Calculated properties

* free pair of neutral silicon and zirconium atoms, lowest electronic state found, spin-unrestricted: scalar-relativistic r²SCAN ⟨S**2⟩ at r = 1.8 Å 2.01, ⟨S**2⟩ at r = 2 Å 2.02, ⟨S**2⟩ at r = 2.2 Å 0.73
* am-InGaZnO4 with a surface OH concentration of 6.9 per nm², surface O atom (bonded to Ga, and to Hf of the adsorbate; 0.4 Å below the adsorbate-free surface's top heavy atom) beside the adsorbed product of the step O-H* + HfCl4 → O-HfCl3* + HCl, coverage 0.86 per nm²: r²SCAN ΔSCF on r²SCAN+rVV10 geometries (remark: its lab check passed, but had no case like this; one small patch, and a learned potential made the glass; the surface is metastable, as it has a lower form; the product may have lower forms) O 1s XPS binding energy referred to the vacuum level of the surface before adsorption and calibrated to a single measured peak 535.65 eV, O 1s binding energy shift relative to the substrate peak 1.10 eV, initial-state term of ΔE_B(O 1s) relative to the substrate line 0.58 eV, final-state contribution to the O 1s core-level shift relative to the substrate peak 0.52 eV